Calculated properties

At the DFT (r2SCAN) level, Sc<sub>5</sub>ZrN<sub>4</sub> (#12) shows a net magnetization of 0.00 Bohr magnetons per atom.
According to rev-vdW-DF2, SrBiO<sub>2</sub>Cl (#63) has a net magnetization of 0.00 Bohr magnetons per atom.
At the HSE06+D3 level, dibismuth triselenide (Bi<sub>2</sub>Se<sub>3</sub>) (#166) shows a net magnetization of 0.00 Bohr magnetons per atom.
At the r²SCAN+rVV10 level, Tb<sub>3</sub>OsCl<sub>3</sub> (#11) (remark: 4f moments left out) shows a net magnetization of 0.00 Bohr magnetons per atom.
At the DFT (r2SCAN) level, BaIn2Sb4 (Pmn21) shows a net magnetization of 0.00 Bohr magnetons per atom.
At the DFT (r2SCAN) level, europous bromide (EuBr<sub>2</sub>) (#225) shows a net magnetization of 2.33 Bohr magnetons per atom.
According to hybrid DFT (HSE06), BaGe<sub>3</sub>O<sub>4</sub> (#190) has a net magnetization of 0.00 Bohr magnetons per atom.
At the DFT (r2SCAN) level, Cd2Si2As3P (C2) shows a net magnetization of 0.00 Bohr magnetons per atom.
According to r²SCAN+rVV10, In<sub>2</sub>Sn<sub>3</sub>Bi<sub>2</sub> (#58) has a net magnetization of 0.00 Bohr magnetons per atom.
According to r²SCAN+U, Sr<sub>2</sub>Cu<sub>3</sub>O<sub>5</sub> (#71) has a net magnetization of 0.00 Bohr magnetons per atom.
At the DFT (r2SCAN) level, MgPdTe (F-43m) shows a net magnetization of 0.00 Bohr magnetons per atom.
At the DFT (r2SCAN) level, NaCaBe<sub>2</sub>(BO<sub>3</sub>)<sub>2</sub>F (#9) shows a net magnetization of 0.00 Bohr magnetons per atom.